Simulation summary

AlLa2Ni8Si (space group #71); DFT (r2SCAN) (remark: without LO-TO splitting); highest-frequency Γ mode without LO–TO splitting 361 cm-1
LaLuO6Sc2 (space group #156); mTASK; electron band mass 1.25 mₑ
AlBi2N5Sc2 (space group #160); hybrid DFT (HSE06); calculated bandgap 0.00 eV
SnC (tin carbide) (space group #186); WC; calculated bandgap 0.78 eV
CoNi (space group #70); DFT (r2SCAN); volume 10.6 Å³ per atom
Tl3In2Cl2Br3 (space group Cm); PET-MAD-S 1.6 (machine-learned potential); B_0 19 GPa
InMg2Y3 (space group #164); DFT (LDA); formation energy -0.30 eV atom⁻¹
Nb3W5 (space group #25); r2SCAN+SOC; formation energy 0.08 eV atom⁻¹
AuCoSn4 (space group #123); PBEsol+DMFT; calculated bandgap 0.00 eV
ZrTe (zirconium monotelluride) (space group #187), +1.6% (10-10) biaxial strain; PET-OMat-S (machine-learned potential); lowest ω_opt(Γ) (< 0 if imaginary) 195.1 cm-1
NaRbS (space group #129), uniaxial [001] strain of +1%; HSE06@PBE; calculated minimum direct band gap 3.505 eV
Ag2MgS4Sn (space group #111); PET-OMAD-S (machine-learned potential); lowest ω_opt(Γ) (< 0 if imaginary) 34.63 cm-1